Relaxed structures from a DFT study of cleavage through a sheet of Sc on Al sites in the (10-10) plane of AlN (P63mc); wurtzite structure, 1.62 Sc per nm² or 1 per 4 primitive cells of the plane, neutral cell, cut between atomic planes 1.79 Å apart, with Al and N outermost on both sides

They can include metastable forms, forms that only their symmetry keeps from distorting, and reference structures, such as a clean host or a free molecule. Many lattices were held, and may come from another functional. Learned potentials proposed many of the starting structures, and made any amorphous part.

A slab (31 Al, 32 N and 1 Sc atoms), relaxed in r2SCAN with the first 16 atoms held:
64
Lattice="6.2097 -4.9754 0 6.2097 4.9754 0 0 0 21.5" pbc="T T F"
N 6.209 -4.375 9.835
Al 3.104 -2.476 9.835
Al 6.209 -2.476 9.835
Al 9.314 -2.476 9.835
N 3.104 0.6 9.835
N 6.209 0.6 9.835
N 9.314 0.6 9.835
Al 6.209 2.499 9.835
Al 6.209 -4.964 11.628
N 3.104 -1.887 11.628
N 6.209 -1.887 11.628
N 9.314 -1.887 11.628
Al 3.104 0.011 11.628
Al 6.209 0.011 11.628
Al 9.314 0.011 11.628
N 6.209 3.088 11.628
N 3.104 -2.383 6.312
N 6.209 -2.383 6.312
N 9.314 -2.383 6.312
N 6.209 2.593 6.312
Al 6.209 -4.111 6.568
Al 3.104 0.865 6.568
Al 6.209 0.865 6.568
Al 9.314 0.865 6.568
Al 4.657 -1.792 7.029
Al 7.762 -1.792 7.029
Al 4.657 3.183 7.029
Al 7.762 3.183 7.029
N 1.552 0.1 7.105
N 4.657 0.1 7.105
N 7.762 0.1 7.105
N 10.867 0.1 7.105
N 4.657 -1.899 8.986
N 7.762 -1.899 8.986
Al 1.552 -0.028 9.018
Al 4.657 -0.029 9.018
Al 7.762 -0.029 9.018
Al 10.867 -0.028 9.018
N 4.657 3.077 8.987
N 7.761 3.077 8.987
Al 4.67 -2.496 12.504
Al 7.749 -2.496 12.504
N 1.55 0.587 12.513
N 4.658 0.607 12.506
N 7.761 0.607 12.506
N 10.868 0.587 12.513
Al 4.659 2.496 12.471
Al 7.76 2.496 12.471
N 4.595 -1.861 14.296
N 7.823 -1.861 14.296
N 4.694 3.104 14.323
N 7.725 3.104 14.323
Al 4.627 0.014 14.356
Al 7.791 0.014 14.356
Al 1.528 0.053 14.39
Al 10.89 0.053 14.39
Al 6.209 2.297 14.945
Al 3.138 2.36 14.907
Al 9.281 2.36 14.907
N 6.209 -4.31 15.185
N 6.209 0.528 15.17
N 3.098 0.616 15.164
N 9.321 0.616 15.164
Sc 6.209 -2.4 15.458
